DFT results

[ωB97X-D3(BJ)] entrance-channel complex of the gas-phase Rh(NH2)2Cl + NH3 → Rh(NH2)3 + HCl protolysis, singlet spin state: Rh-Cl distance (bond that the reaction breaks) = 2.33 Å, Rh-Cl Mayer bond order (bond that the reaction breaks) = 0.74, H-N distance (bond that the reaction breaks) = 1.02 Å, H-N Mayer bond order (bond that the reaction breaks) = 0.96, Rh-N distance (bond that the reaction forms) = 2.14 Å, Rh-N Mayer bond order (bond that the reaction forms) = 0.43